{"compound": "Ba5SeS3Te", "space_group": "Imm2", "method": "MACE-MPA-0 (machine-learned potential)", "average volume per atom [Å3/atom]": 36.5}